DFT results

RhIn3 in Cmcm by r²SCAN -> average interband ε₂ between 800 and 2500 nm 37
BiPtCa₄ in #15 by r²SCAN -> cell volume per atom 31.8 Å3/atom
InFeLiF₆ in #102 by r2SCAN+U -> main component V_zz of the EFG tensor at In 5.72 ×10²¹ V/m², asymmetry parameter η of the In EFG tensor 0.08, magnitude of C_Q(In) 107 MHz, highest In NQR frequency 17.8 MHz
Zn₄Pd₂Mg₃ in #12 by r²SCAN -> stiffness coefficient c46 8.0 GPa
WLi₂SiN₄ in #82 by r²SCAN -> m_h (∥ ab) 2.9 m0, m_h* (∥ c) 1.3 m0
InAgSe₂ in #166 by r²SCAN -> average atomic basin volume of silver from Bader analysis 19.5 Å3, average atomic basin volume of indium from Bader analysis 17.0 Å3, average atomic basin volume of selenium from Bader analysis 26.9 Å3
In₂CuRh₄Cr in #123 by r²SCAN -> average Bader charge of Cr 0.98 e, average Bader charge of Rh -0.62 e, average Bader charge of Cu 0.17 e, average Bader charge of In 0.67 e
In₂PdSr in #63 by r²SCAN -> ΔE_f -0.70 eV/atom
RuCr₂V₃ in #123 by r²SCAN -> total magnetic moment per atom 0.10 Bohr magnetons per atom
Ga₂InNi₉ in #123 by r²SCAN -> total magnetic moment per atom 0.23 Bohr magnetons per atom
Rb₅O₂Cl in #140 by r2SCAN+SOC -> SOC-induced valence-band spin splitting 0.00 meV, linear-in-k valence-band spin-splitting parameter 0.00 eV Å, conduction-band spin splitting Δ_c 0.00 meV, SOC-induced spin-splitting parameter α (conduction band) 0.00 eV Å
Bi₃La in #63 by r2SCAN+rVV10 -> unscreened free-electron (Drude) plasma energy 5.56 eV, smallest principal value of unscreened ħω_p 4.14 eV, energy of the lowest plasmon mode 13.44 eV, plasmonic quality factor −ε_1/ε_2 at 633 nm 0.74, solar absorptance α_s (opaque) 29 %, daylight transmission at 10 nm thickness 28 %
KRbCO₃ in #15 by r²SCAN -> bandgap (r2SCAN, SOC not included) 4.56 eV
MgAl2TiO6 in R3 by r²SCAN -> m_h (∥ ab) 2.6 m0, m_h* (∥ c) 7.9 m0
IrRuVMg in #216, 99Ru Mössbauer spectroscopy by r²SCAN -> Ru Mössbauer shift δ (w.r.t. Ru metal) -0.22 mm/s, nuclear quadrupole coupling constant of ruthenium 0.00 mm/s
SrSnB2S6 in R-3 by r²SCAN -> average Bader charge of Sr 1.60 e, average Bader charge of Sn 1.71 e, average Bader charge of B 1.80 e, average Bader charge of S -1.15 e